| compound | space group | case | functional | remark | E_surf [J m⁻²] |
|---|---|---|---|---|---|
| FeIr2Rh (100) surface | I-4m2, tetragonal | 7.5 Å thick film | DFT-r2SCAN | - | 2.76 |
| Na2PtSe2 (100) surface | Cmc2_1, orthorhombic | 7.4 Å thick film | r2SCAN-L | doubtful: it includes the strain energy of another functional's geometry | 0.71 |
| YFeF6 | C2/m | (100) surface, 13.1 Å film | SevenNet-0 (machine-learned potential) | - | 0.86 |
| Rb2NiH4 (100) surface | I4/mmm, tetragonal | 8.8 Å thick film | DFT-HSE06 | - | 0.24 |
| Nb4GeC2Sb | P-6m2 | (11-20) surface, 8.2 Å film | r2SCAN+SOC | doubtful: it includes the strain energy of another functional's geometry | 2.12 |
| Ta2Nb2CN3 | P-3m1 | (11-20) surface, 7.7 Å film | optB88-vdW | doubtful: it includes the strain energy of another functional's geometry | 2.76 |
| Hf2AlN (11-20) surface | R-3m, rhombohedral | 7.9 Å thick film | DFT-HSE06 | doubtful: it includes the strain energy of another functional's geometry | 2.05 |
| AgZn2BO4 | I-42m | (100) surface, 11.8 Å film | LAK | doubtful: it includes the strain energy of another functional's geometry | 1.50 |
| NiCuZnAl | P4mm | (110) surface, 8.2 Å film | r2SCAN+rVV10 | - | 1.76 |
| KRhSe2 (11-20) surface | R-3m, rhombohedral | 7.7 Å thick film | DFT-HSE06 | doubtful: it includes the strain energy of another functional's geometry | 0.64 |
| ScAl2 (10-10) surface | P6_3/mmc, hexagonal | 4.6 Å thick film | DFT-HSE06 | doubtful: it includes the strain energy of another functional's geometry | 1.36 |
| BaRh2In (10-10) surface | P6_3/mmc, hexagonal | 8.0 Å thick film | DFT-PBEsol | - | 1.35 |
| YMoN3 (001) surface | C2/c, monoclinic | 11.5 Å thick film | PET-OMAD-S (machine-learned potential) | - | 1.45 |
| Pt2AuAg8 (001) surface | C2/m, monoclinic | 6.1 Å thick film | EAM (force field) | - | 1.70 |
| PdAsS | P213 | (001) surface, 8.9 Å film | WC | doubtful: it includes the strain energy of another functional's geometry | 0.65 |
| AuAg (11-20) surface | P-6m2, hexagonal | 5.7 Å thick film | PET-MAD-S 1.6 (machine-learned potential) | - | 1.02 |
| HfPd3Al2 (10-10) surface | P-3m1, trigonal | 7.7 Å thick film | DFT-HSE06 | doubtful: it includes the strain energy of another functional's geometry | 1.70 |
| zircon-type EuCrO4 (110) surface | - | 5.2 Å thick film | MACE-MPA-0 (machine-learned potential) | - | 0.61 |
| Ca6Mg2N (111) surface | Fm-3m, cubic | 5.9 Å thick film | DFT-PBEsol | - | 0.59 |
| HfGaAl | P4/nmm | (100) surface, 7.7 Å film | r2SCAN+SOC | doubtful: it includes the strain energy of another functional's geometry | 1.76 |
| V10Mo (100) surface | C2/m, monoclinic | 5.3 Å thick film | PET-MAD-S 1.6 (machine-learned potential) | - | 2.98 |
| GaNbO4 | P2/c | (001) surface, 9.9 Å film | DFT-r2SCAN | - | 1.41 |
| Ga2Al3AsSb4 (010) surface | Cm, monoclinic | 4.3 Å thick film | r2SCAN+D3(BJ)-ATM | - | 0.61 |
| CdGeN2 (110) surface | I-42d, tetragonal | 5.2 Å thick film | DFT-r2SCAN | - | 1.64 |